According to r²SCAN, a Hf$_{6}$Al$_{6}$Ga$_{6}$ScLa$_{6}$Ca$_{6}$SbO$_{48}$(10$\bar{1}$) slab (#1) has an E$_{surf}$ of 1.42 J/m2.
According to r²SCAN, a CdAgPt$_{2}$(110) slab (#139) has an E$_{surf}$ of 1.29 J/m2.
At the r²SCAN level, a MoTiZnO$_{6}$(010) slab (#60) shows an E$_{surf}$ of 0.43 J/m2.
At the r²SCAN level, a SnGaAgSiP$_{4}$(211) slab (#82) (remark: may be polar) shows an E$_{surf}$ of 0.88 J/m2.
According to r²SCAN, a Pu2C3-type lanthanum sesquicarbide(321) slab (remark: perhaps lowered by a distortion) has an E$_{surf}$ of 0.89 J/m2.
At the r²SCAN level, the (100) surface of stishovite (silica) shows an E$_{surf}$ of 1.34 J/m2. In experiments on SiO2 (phase not stated), the mean surface energy is 0.307 J/m² (silica).
According to r²SCAN, a CdNaAs(001) slab (#61) has an E$_{surf}$ of 0.41 J/m2.
According to r²SCAN, the (001) surface of NaLi3Be2F8 (Pmma) (another cut) (remark: may be polar) has an E$_{surf}$ of 2.10 J/m2.
At the r²SCAN level, the (001) surface of KAg2SbS4 (I-42m) shows an E$_{surf}$ of 0.19 J/m2.
According to r2SCAN+rVV10, an Al$_{3}$Si$_{10}$P$_{3}$(142) slab (#25) (remark: may be polar) has an E$_{surf}$ of 1.54 J/m2.
At the r²SCAN level, a NbTaN$_{3}$(01$\bar{1}$2) slab (#148) shows an E$_{surf}$ of 1.59 J/m2.
According to PBEsol, a ZnIr$_{5}$NiLi$_{3}$(001) slab (#8) (spin polarization neglected) has an E$_{surf}$ of 1.83 J/m2.
According to r²SCAN, a Zn$_{10}$Pd$_{9}$(110) slab (#71) has an E$_{surf}$ of 1.31 J/m2.
According to r2SCAN+rVV10, a chalcopyrite magnesium silicon arsenide(103) slab (#122) has an E$_{surf}$ of 0.97 J/m2.
At the r²SCAN level, the (001) surface of Ga5Al3As8 (P-4) shows an E$_{surf}$ of 0.96 J/m2.
According to r²SCAN, the (10-11) surface of LuMgGaO4 (R3m) has an E$_{surf}$ of 1.15 J/m2.
According to r²SCAN, the (10-13) surface of Hf4CN3 (P63mc) has an E$_{surf}$ of 2.24 J/m2.
At the r²SCAN level, the (110) surface of ZnTiN2 (I-42d) shows an E$_{surf}$ of 1.83 J/m2.
According to r2SCAN+rVV10, the (01-12) surface of Na2Sn2Br3Cl3 (R3) has an E$_{surf}$ of 0.16 J/m2.
According to r²SCAN, a Sc$_{3}$Te$_{2}$Se(01$\bar{1}$2) slab (#166) has an E$_{surf}$ of 0.62 J/m2.
According to r2SCAN+rVV10, a Tl$_{3}$SbS$_{3}$(10$\bar{1}$1) slab (#160) has an E$_{surf}$ of 0.27 J/m2.
According to PBEsol, a Sc$_{3}$As$_{2}$S(130) slab (#71) has an E$_{surf}$ of 0.72 J/m2.
At the r²SCAN level, an Al$_{2}$CuS$_{4}$(211) slab (#227) shows an E$_{surf}$ of 0.41 J/m2.
According to r²SCAN, the (11-23) surface of ScNb3O6 (P6322) (remark: may be polar) has an E$_{surf}$ of 1.94 J/m2.
According to r2SCAN+rVV10, a NaCl-type magnesium telluride(100) slab has an E$_{surf}$ of 0.41 J/m2.
According to r²SCAN, a L-antimony(III) oxyfluoride(301) slab has an E$_{surf}$ of 0.12 J/m2.
At the r²SCAN level, the (211) surface of cubic YOF (F-43m) shows an E$_{surf}$ of 1.24 J/m2.
At the r²SCAN level, the (20-1) surface of Lu4Zr3O12 (P-1) shows an E$_{surf}$ of 1.25 J/m2.
At the r²SCAN level, a Pd$_{3}$MgCa$_{2}$(21$\bar{3}$1) slab (#166) shows an E$_{surf}$ of 1.02 J/m2.
At the r2SCAN+rVV10 level, a tin monoxide(11$\bar{2}$0) slab (#159) shows an E$_{surf}$ of 0.44 J/m2.
At the r2SCAN+rVV10 level, the (22-1) surface of Cs2TlP7 (Cc) shows an E$_{surf}$ of 0.23 J/m2.
According to r2SCAN+rVV10, a Ge$_{3}$Te$_{2}$Se(001) slab (#62) has an E$_{surf}$ of 0.30 J/m2.